First-principles data

PET-MAD-S 1.6 (machine-learned potential) gives cubic lanthanum dihydride a shear modulus (Hill average) of 36.15 GPa, a Young's modulus (Hill average) of 87.30 GPa, an elastic constant C11 of 84.48 GPa, an elastic constant C12 of 32.35 GPa, an elastic constant C44 of 45.02 GPa and a Poisson's ratio (Hill average) of 0.207.

PBEsol gives wurtzite aluminium antimonide a density of 4.212 g/cm³, a mean distance to the nearest neighbour of 2.668 Å, a lattice constant a of 4.350 Å, a lattice constant c of 7.158 Å and a shortest distance from Al to another atom of 2.668 Å. In experiments on AlSb (F-43m), the density is 4.26 g/cm³ (300 K).

PBE predicts that Ti3HfLa4O14 in R-3m (-3.6% (0001) biaxial strain) has a volume of 12.9 Å³/atom.

PBEsol predicts that PbSnSi2Ge4 in Fmm2 (-3% (001) biaxial strain) has a lattice constant a of 8.014 Å, a lattice constant b of 8.068 Å, a lattice constant c of 12.14 Å, a density of 5.691 g/cm³, a mean distance to the nearest neighbour of 2.473 Å and a shortest distance from Pb to its first shell of neighbours of 2.610 Å.

LDA gives SnSiO4 in P-42_1m a hole mass (harmonic mean over directions) of 1.493 m_e.

PET-OMat-S (machine-learned potential) gives Al9WTi2 in P4/mmm a formation energy of -0.23 eV/atom.

rev-vdW-DF2 gives Sn3MgS4 in Pmm2 (at 4.5 GPa) (remark: doubtful) a density of states within about 0.2 eV of the Fermi level of 0.019 states/eV per atom.

r2SCAN predicts that AgRbCsAsCl6 in F-43m has a volume of 27.9 Å³/atom.

r2SCAN predicts that Hf2Zr3CN4 in R-3m (+1% biaxial strain in the (0001) plane) has a strain normal to the (0001) plane of -0.748 %.

MACE-MPA-0 (machine-learned potential) gives Li4Au2SiSn in R3m a bulk modulus of 66 GPa.

optB88-vdW gives PtTi6ZrSi8 in Pm (remark: doubtful: it includes the strain energy of another functional's geometry) a formation energy of -0.59 eV/atom.

PBE predicts that rock-salt indium(III) antimonide in Fm-3m has a density of states within about 0.2 eV of the Fermi level of 0.669 states/eV per atom, a mean Fermi velocity of 9.465 10⁵ m/s, a shear modulus (Hill average) of 13.17 GPa, a Young's modulus (Hill average) of 36.17 GPa, an elastic constant C11 of 102.3 GPa and an elastic constant C12 of 20.42 GPa. Experiment gives InSb (F-43m) a shear modulus of 23 GPa (isotropic average). Experiment gives InSb (zincblende, F-43m) a Young's modulus of 61.9 GPa (isotropic polycrystal average).

PBEsol gives Cu6GaPb in Pmm2 a volume of 13.5 Å³/atom.

SevenNet-l3i5+D3(BJ) (machine-learned potential) gives AlB6N7 in Fmm2 a formation energy of -1.18 eV/atom.

RPBE gives LiInS2 (lithium indium sulfide) in R3m an electron effective mass of 0.21 m_e.

GW (G₀W₀@PBE) predicts that cubic calcium zirconium oxide in Pm-3m (at 4.5 GPa) has a calculated band gap of 5.19 eV.